Computed values

Formula & System & Method & Remark & Result \\
\hline
Cl on O's site in amorphous InGaZnO4 of low density (5.53 g/cm³) & at an O site originally bonded to Ga at 1.85 Å, Zn at 1.93 Å, In at 2.14 Å, Fermi level at the conduction band minimum, against ½Cl2 and ½O2 & DD-PBE0 & a learned potential made the glass; not checked against measurements; one site in one model; includes a lasting rearrangement of the glass & formation energy at charge +1 1.61 eV \\
COOH adsorbed on Al/Ir-terminated IrAl(110) & - & RPBE//rev-vdW-DF2 & the same calculation in rev-vdW-DF2 missed its lab check & formation energy w.r.t. H2O(g) + CH4(g) + H2(g) 1.60 eV \\
Si(CH3)2(N(C(CH3)(NCH3))(CH3))–Ni(111) adsorption system & - & RPBE//rev-vdW-DF2 & the same calculation in rev-vdW-DF2 missed its lab check & formation energy (gas-phase reference states: CH4, NH3, SiH4, H2) 5.82 eV \\
CCHO adsorbed on Ru(10-11) & - & r2SCAN+rVV10//rev-vdW-DF2 & the same calculation in rev-vdW-DF2 missed its lab check & formation energy w.r.t. CH4(g) + H2O(g) + H2(g) 1.85 eV \\
nitrogen incorporated in place of oxygen in an amorphous In-Zn-O network (In-to-Zn ratio of 1 to 1) & oxygen position formerly bound to zinc at 1.92, 1.96 and 2.04 Å and indium at 2.21 Å, Fermi level at the bottom of the conduction band, relative to half a molecule each of N2 and O2 & DD-PBE0 & a learned potential made the glass; not checked against measurements, and a related check on crystals missed; one site in one model; includes a lasting rearrangement of the glass & formation energy at charge +1 4.83 eV \\
RuCl2(CO)2 adsorbed on Al-terminated RuAl(100) & - & RPBE//rev-vdW-DF2 & the same calculation in rev-vdW-DF2 missed its lab check & E_form (ref. Ru(s), CH4(g), H2O(g), HCl(g), H2(g)) 0.83 eV \\
AlH/θ-CuAl2(001) (Al-terminated) & - & rev-vdW-DF2 & this method missed its lab check & formation energy from bulk Al and gaseous H2 -0.06 eV \\
CH2NH2 adsorbate on the Hf/N-terminated HfN(100) facet & - & rev-vdW-DF2 & this method missed its lab check; the program warned about an electronic state & formation energy w.r.t. CH4(g) + NH3(g) + H2(g) 0.11 eV \\